compound; space group; case; theory; remark; average electron effective mass [m_e]
BaNaBiTe3; P21/m, No. 11; -; DFT (PBEsol); doubtful: the gap is so narrow that the bands may be inverted; 0.16
SrCaTiO4; Cmcm; -; DFT (r2SCAN); doubtful; 0.64
Sc6WO12; R-3, No. 148; at 3 GPa; DFT (PBEsol); doubtful; 3.93
BaCaPCl; R3m, No. 160; -; DFT (r2SCAN); -; 0.51
GaSiGe2C3N; Pm, No. 6; -; r2SCAN+D3(BJ)-ATM; -; 0.36
C6H4F4Br2P2; P-1, No. 2; -; r2SCAN+D3(BJ); -; 2.63
CO2-III; Cmce, No. 64; at 4 GPa; rev-vdW-DF2; -; 1.33
B2 BaSe; -; -; hybrid DFT (HSE06); -; 0.35
Li2Ge2Se3; C2/m, No. 12; -; DFT (LDA); -; 0.28
Cd2BiSbO6; R-3, No. 148; -; DFT (LDA); -; 0.80
C5H13Cl3N2Zn; P21, No. 4; -; LAK; -; 1.08
Bi2YS4Cl; C2/m, No. 12; -; vdW-DF-cx; -; 0.23